First-principles data

Ni7In2Si8O26 [P1] by r²SCAN+U → ρ 4.83 g/cm^3, decomposition energy ΔE_d (compound minus competing phases) 44 meV atom⁻¹
Ca2Ni3Cu [R-3m] by DFT (r2SCAN) → ρ 5.74 g/cm^3, decomposition energy ΔE_d (compound minus competing phases) 5 meV atom⁻¹, cohesive energy E_c 3.78 eV atom⁻¹, DOS at E_F 0.71 per eV per atom
NaAgO2 [C2/c] by DFT (r2SCAN) → ρ 5.44 g/cm^3, decomposition energy ΔE_d (compound minus competing phases) 60 meV atom⁻¹
Ba2PBr [Fd-3m] by r²SCAN+rVV10 → ρ 4.36 g/cm^3, decomposition energy ΔE_d (compound minus competing phases) -61 meV atom⁻¹, cohesive energy E_c 4.22 eV atom⁻¹; vs expt.: Ba2PBr (anti-α-NaFeO2 type, R-3m): density 4.33 g/cm³
Rh3AlC [Pm-3m] by DFT (r2SCAN) → ρ 8.99 g/cm^3, decomposition energy ΔE_d (compound minus competing phases) 185 meV atom⁻¹, cohesive energy E_c 5.79 eV atom⁻¹, DOS at E_F 0.18 per eV per atom
α-Ga4GeO8 by DFT-PBE → ρ 5.41 g/cm^3, decomposition energy ΔE_d (compound minus competing phases) -6 meV atom⁻¹, cohesive energy E_c 4.79 eV atom⁻¹
TiMnSnSb [P3m1] by r²SCAN+rVV10 → ρ 6.70 g/cm^3, cohesive energy E_c 3.91 eV atom⁻¹, DOS at E_F 0.546 per eV per atom
Tl5AsS4 [Cm] by r²SCAN+rVV10 → ρ 7.01 g/cm^3, decomposition energy ΔE_d (compound minus competing phases) 41 meV atom⁻¹, cohesive energy E_c 3.07 eV atom⁻¹
LiTlO2 [P2/m] by DFT (r2SCAN) → ρ 7.73 g/cm^3
NaW2O6 [P4/mmm] by r²SCAN+U → ρ 7.14 g/cm^3, decomposition energy ΔE_d (compound minus competing phases) -2 meV atom⁻¹, DOS at E_F 0.12 per eV per atom
Ba2Ca3AuBi3 [P63/mcm] by DFT-PBE → ρ 6.36 g/cm^3, decomposition energy ΔE_d (compound minus competing phases) 19 meV atom⁻¹, cohesive energy E_c 3.13 eV atom⁻¹, DOS at E_F 0.09 per eV per atom
ScHfAsTe [R3m] by DFT (r2SCAN) → ρ 8.02 g/cm^3, cohesive energy E_c 5.12 eV atom⁻¹, DOS at E_F 0.071 per eV per atom
CaMn2O4 [C2221] by r²SCAN+U+rVV10 → ρ 4.73 g/cm^3, decomposition energy ΔE_d (compound minus competing phases) 29 meV atom⁻¹; vs expt.: CaMn2O4 (marokite, Pbcm): density 4.64 g/cm³ (single crystal)
BaOs2Si2 [I4/mmm] by DFT (r2SCAN) → ρ 9.31 g/cm^3, decomposition energy ΔE_d (compound minus competing phases) 78 meV atom⁻¹, cohesive energy E_c 5.95 eV atom⁻¹, DOS at E_F 0.38 per eV per atom
TlThF5 [P-1] by DFT (r2SCAN) → ρ 7.43 g/cm^3, decomposition energy ΔE_d (compound minus competing phases) 39 meV atom⁻¹, cohesive energy E_c 5.50 eV atom⁻¹
B1 potassium hydride by DFT (r2SCAN) → ρ 1.47 g/cm^3, decomposition energy ΔE_d (compound minus competing phases) -85 meV atom⁻¹, cohesive energy E_c 1.88 eV atom⁻¹; vs expt.: density 1.47 g/cm³ (B1), cohesive energy 88 kcal/mol